When PtCu2Al6 [Immm] is calculated with DFT (r2SCAN), the mean Bader charge (Pt) is -4.15 e, the mean Bader charge (Cu) is -2.95 e and the mean Bader charge (Al) is 1.67 e.
We ran hybrid DFT (HSE06) on B3CoLaO7 [Cmme] and found that its calculated least direct gap is 4.17 eV.
We ran r²SCAN+rVV10 on CrMn2S6 [C2/m] and found that its states at the Fermi level is 0.29 per eV per atom.
When Ce2RhIr [P21/m] is calculated with DFT (r2SCAN), the mean Bader charge (Ce) is 1.33 e, the mean Bader charge (Rh) is -1.16 e and the mean Bader charge (Ir) is -1.50 e.
We ran DFT (r2SCAN) on Cr3Na3S8Si [R-3m] and found that its nearest neighbours (Si–S) is 2.33 Å, its nearest neighbours (Cr–S) is 2.41 Å and its nearest neighbours (Na–S) is 2.83 Å.
We ran DFT (r2SCAN) on Ir4NbRh [Cmmm] and found that its states at Fermi level with spin-orbit coupling is 0.60 per eV per atom and its cohesive energy with spin-orbit coupling is 6.60 eV/atom.
We ran DFT (r2SCAN) on BiGa2Y [P4/mmm] (remark: metallic, and in good metals electrons carry most of the heat) and found that its bulk over shear modulus is 2.06, its longitudinal sound speed is 3.62 km/s, its transverse sound speed is 1.96 km/s, its mean sound speed is 2.19 km/s, its Debye temperature is 229 K and its minimum lattice thermal conductivity is 0.52 W/(m K).
We ran DFT (r2SCAN) on Ga2O7Pt2 [Fd-3m] and found that its electron effective mass is 0.96 electron masses.
When NO2PaSr [I4/mcm] is calculated with r²SCAN with spin–orbit coupling, the valence spin splitting is 0.00 meV, the valence spin splitting coefficient α is 0.00 eV Å, the conduction spin splitting is 0.00 meV and the conduction spin splitting coefficient α is 0.00 eV Å.
When O4WZn [P21/c] is calculated with DFT (r2SCAN), the electrons per atom (filled shells, Zn 3d) is 9.9, the band centre from the valence band top (filled shells, Zn 3d) is -4.49 eV, the electrons per atom (filled shells, W 5d) is 3.0, the band centre from the valence band top (filled shells, W 5d) is -4.87 eV, the electrons per atom (filled shells, O 2p) is 5.0 and the band centre from the valence band top (filled shells, O 2p) is -3.13 eV.
When Nowotny–Juza AsCdLi is calculated with DFT (r2SCAN), the bulk modulus is 52 GPa.
We ran hybrid DFT (HSE06) on FeH2KO6P2 [P63mc] and found that its calculated band gap is 3.75 eV.
When AuRhSr6 [C2/m] is calculated with r²SCAN+rVV10, the field gradient Vzz (Rh) is -0.60 ×10²¹ V/m² and the field gradient's asymmetry (Rh) is 0.38.
We ran DFT (r2SCAN) on As4Cu2HfPd2Zr2 [Pm] and found that its calculated band gap with spin-orbit coupling is 0.00 eV.
We ran r²SCAN+rVV10 on BaBiPd2 [Pmmn] and found that its calculated band gap is 0.00 eV.
We ran DFT (r2SCAN) on AcH8IrNa2 [P-3m1] and found that its volume is 11.5 Å³ per atom.
We ran DFT (r2SCAN) on Ca2GaIn8 [P4/mmm] and found that its permittivity at 633 nm (ε1) is -23 and its permittivity at 633 nm (ε2) is 19.
We ran r²SCAN+rVV10 on Br8H2KRe [P-1] and found that its Curie Weiss temperature is 151 K.
We ran DFT (r2SCAN) on BPt6SbSr2 [R-3m] and found that its field gradient's asymmetry (Sb) is 0.00, its quadrupole coupling size (Sb) is 148 MHz and its highest NQR line (Sb) is 44.4 MHz.
When CuIn2Mg6 [P-62m] is calculated with DFT (r2SCAN), the nearest neighbours (Mg–Cu) is 2.65 Å and the nearest neighbours (Mg–In) is 3.03 Å.
When Ni7O24P6 [P-1] is calculated with r²SCAN+U, the mean Bader basin volume (Ni) is 8.8 Å³, the mean Bader basin volume (P) is 2.8 Å³ and the mean Bader basin volume (O) is 13.1 Å³.
When Ga2GeNi9 [P4/mmm] is calculated with DFT (r2SCAN), the log moment slope with log volume is 1.22 and the hydrostatic bulk modulus is 206 GPa.
When Ga4LaZn2 [Cmmm] is calculated with DFT (r2SCAN), the absorption of a small sphere in water (400 to 700 nm) is 10 μm²/μm³ and the absorption of a small sphere in water (700 to 1350 nm) is 2.3 μm²/μm³.
When Na2NiSSe [Cmc21] is calculated with DFT (r2SCAN), the distance to the next valence band is 0.00 eV.